We ran PET-OMat-S (machine-learned potential) on a neutral Ga vacancy (site 5 of 8) in Ga4P3As in R3m (48-atom cell, from the pure elements) and found that its defect formation energy is 4.1 eV. We ran HSE06 on a substitutional indium impurity at the aluminum site (In_Al) in Rh2O3(II)-type Al2O3 (sublattice concentration 1/16) and found that its lattice parameter a is 7.078 angstrom, its length of lattice vector b is 4.834 angstrom, its cell length c is 4.981 angstrom, its doped-site bond distance d_avg, averaged over the 6 nearest neighbours is 2.121 angstrom and its ΔV_atom/V_atom is 2.998 %. When hexagonal CdSnS2(11-20) surface in P63mc (slab thickness = 10.2 Å) is calculated with HSE06, the calculated VBM–CBM gap is 2.2 eV. We ran MACE-MPA-0 (machine-learned potential) on Mg2RuIn in P63/mmc and found that its elastic stiffness constant C44 is 25.97 GPa, its polycrystalline Poisson's ratio ν (Hill average) is 0.336, its speed of sound (longitudinal, polycrystalline) is 4.395 km s⁻¹, its transverse wave speed cT in a polycrystalline solid is 2.183 km s⁻¹ and its Debye temperature from elastic wave velocities is 269.2 K. We ran r²SCAN on Nb6AlSn in Pm-3 and found that its V/N is 18 Å3/atom. We ran HSE06 on a substitutional selenium impurity at the tellurium site (Se_Te) (next to 2 Cd and 2 Hg) in tetragonal Cd3HgTe4 in P-4m2 (with 6.25% selenium) (remark: doubtful: differences from other cells or methods may come from unequal k-meshes, smearings or other settings) and found that its calculated largest Eg near the Fermi energy is 1.023 eV and its calculated HOMO-LUMO gap is 1.023 eV. In the lab, Cd0.75Hg0.25Te (alloy, F-43m) shows an optical gap of 1.15 eV (film, electrodeposited as x = 0.72, annealed at 300 C with Hg loss, optical absorption). When a (11-20) slab of ScVB4 (with a thickness of about 8 Å) is calculated with MS1, the WF is 4.5 eV. We ran BEEF-vdW on monoclinic Rb2ZnAsH(010) surface in P21/m (slab thickness = 8.4 Å) and found that its EA is 2.0 eV. When tetragonal Mn2Pt3Ni5 in P4/mmm is calculated with SevenNet-0 (machine-learned potential), the formation energy is -0.1 eV atom⁻¹. When tetragonal Sc4Ge2O(100) surface in I4/mmm (slab thickness = 10.3 Å) is calculated with r²SCAN, the specific surface energy is 1.3 J/m^2. We ran HSE06 on TaSn2PtSe8 in P3m1 and found that its D(E) averaged from about 0.4 eV below to about 0.4 eV above EF is 0.167 states/eV per atom. When a neutral silicon-on-tin antisite (Si_Sn) (site 4 of 4) in trigonal Si3GeSn2 in P3m1 (36-atom simulation cell) is calculated with vdW-DF3-opt1, the D(E) averaged from about 0.4 eV below to about 0.4 eV above EF is 0.188 states/eV per atom.